{"compound": "C interstitial near the polar-face interfaces of SiO₂ on 4H-SiC, model 3", "system": "1.3 Å into the amorphous SiO2 from interface 1, the Si face, (0001), of 4H-SiC against SiO2, bonded to 1 O + 1 Si at charge +2, bonded to 1 O + 2 Si at charge -2", "method": "HSE06", "remark": "one site in one model; one charge is only metastable; includes a wider rearrangement of the stack; this method missed its lab check", "(+2/+1) charge transition level above the VBM of 4H-SiC [eV]": -0.12, "EC − ε(+2/+1) of 4H-SiC [eV]": 3.26, "(+2/+1) charge transition level above the a-SiO₂ VBM [eV]": 2.44, "(+2/+1) charge transition level below the CBM of amorphous SiO₂ [eV]": 5.03, "(-1/-2) charge transition level above the VBM of 4H-SiC [eV]": 3.41, "EC − ε(-1/-2) of 4H-SiC [eV]": -0.27}
{"compound": "an O vacancy with added 2 H near the interface of Al2O3 on 4H-SiC(0001)", "system": "0.8 Å into the amorphous Al2O3 from interface 1, the Si face, (0001), of 4H-SiC against Al2O3", "method": "TASK", "remark": "one site in one model; the same calculation in HSE06 missed its lab check", "(+2/0) charge transition level above the VBM of 4H-SiC [eV]": 1.50}